Compound; Space group; Theory; Reflectance trough wavelength [nm]; Reflectance at the dip minimum [%]
VFe4Co; #123; DFT-r2SCAN; 470; 52
GaAlBi; P21/m; DFT-r2SCAN; 490; 66
ZrPd4Sn; Cmmm; DFT-r2SCAN; 480; 43
LiLaGe2; #62; DFT-r2SCAN; 720; 42
ordered BaIn0.5Ga1.5; #69; DFT-r2SCAN; 610; 26
Ru2ZnSb; #225; DFT-r2SCAN; 420; 40
Y2MgIr4Ge3; #115; DFT-r2SCAN; 570; 45
Y2ZrRh3; #164; DFT-r2SCAN; 450; 36